Computed values

Crystal & Symmetry & Method & E_f [eV atom⁻¹] \\
\hline
orthorhombic indium oxide fluoride & #70 & DFT (r2SCAN) & -2.24 \\
trigonal Sr4Al5 & #164 & DFT (r2SCAN) & -0.25 \\
orthorhombic KAgMg2Cl6 & #26 & r²SCAN+rVV10 & -1.91 \\
hexagonal ScRuSi & - & DFT (r2SCAN) & -0.97 \\
BaNdAgS3 & Cmcm & r²SCAN+rVV10 & -1.91 \\
double perovskite barium yttrium tantalate & #225 & DFT (r2SCAN) & -3.48 \\
triclinic Cs4LiSiO4 & #2 & DFT-PBE & -1.86 \\
monoclinic YBi2MnO8 & #12 & DFT (r2SCAN) & -1.86 \\